With MACE-MPA-0 (machine-learned potential), we obtain for a (10-10)-oriented Zr2CoGa3 surface in P63/mmc (13.5 Å thick film) a surface energy per unit area of 1.6 J m⁻².

Calculations on a (100)-oriented Nb5W2 surface in I4/mmm (8.0 Å thick film) with DFT (r2SCAN) yield a surface energy per unit area of 3.0 J m⁻².

With DFT-PBEsol, we obtain for the (100) surface of YTiIr2Al in I-4m2 (4.0 Å film) a surface energy per unit area of 1.8 J m⁻².

With DFT (r2SCAN), we obtain for the (110) surface of MoRu2Al in P4/mmm (4.2 Å film) a surface energy per unit area of 2.5 J m⁻².

With PET-MAD-S 1.6 (machine-learned potential), we obtain for a (10-10)-oriented TiNbSi surface in P-62m (11.7 Å thick film) a surface energy per unit area of 2.6 J m⁻².

Calculations on a (001)-oriented IrPt2B2 surface in C2/m (10.8 Å thick film) with DFT-PBEsol yield a surface energy per unit area of 1.9 J m⁻².

With PET-OMat-S (machine-learned potential), we obtain for the (10-11) surface of Y4Ru2Ag in R-3m (8.2 Å film) a surface energy per unit area of 0.8 J m⁻².

Calculations on a (10-11)-oriented Rh4Co surface in R-3m (9.2 Å thick film) with DFT-PBEsol yield a surface energy per unit area of 2.8 J m⁻².

With hybrid DFT (HSE06), we obtain for a (10-10)-oriented IrNi5 surface in P-62m (7.5 Å thick film) (remark: doubtful: it includes the strain energy of another functional's geometry) a surface energy per unit area of 1.5 J m⁻².

Calculations on the (010) surface of La6Ru2Zn in C2/m (5.2 Å film) with MACE-MPA-0 (machine-learned potential) yield a surface energy per unit area of 0.4 J m⁻².

Calculations on a (010)-oriented CaNiAl surface in Pbcm (3.7 Å thick film) with vdW-DF2 (remark: doubtful: it includes the strain energy of another functional's geometry) yield a surface energy per unit area of 1.0 J m⁻².

With DFT-PBEsol, we obtain for the (100) surface of La2TaN3O in Immm (5.9 Å film) a surface energy per unit area of 1.5 J m⁻².

With MACE-MPA-0 (machine-learned potential), we obtain for the (10-10) surface of YNi2In in P63/mmc (3.8 Å film) a surface energy per unit area of 1.4 J m⁻².

With DFT-PBEsol, we obtain for a (001)-oriented YbPtGe surface in Pnma (3.7 Å thick film) a surface energy per unit area of 1.3 J m⁻².

Calculations on a (100)-oriented WAgCu surface in I4mm (10.9 Å thick film) with DFT-PBEsol yield a surface energy per unit area of 2.1 J m⁻².

Calculations on a (10-10)-oriented Li3PrSb2 surface in P-3m1 (3.9 Å thick film) with PBEsol+U+SOC (remark: doubtful: it includes the strain energy of another functional's geometry) yield a surface energy per unit area of 1.0 J m⁻².